First-principles data

InTl2RbBr4 [P2/m], neutral antisite Tl on the Br sublattice (TlBr) (next to 1 In, 2 Rb and 3 Tl), 32 atoms per supercell by r²SCAN (remark: doubtful) -> net spin moment of the cell 2.002 μB, largest spin moment on one atom 0.284 μB
ordered ScTe0.5Se0.5 [R3m], I atom occupying a Te lattice site (ITe), 1/7 substitution by HSE -> substitution energy 1.42 eV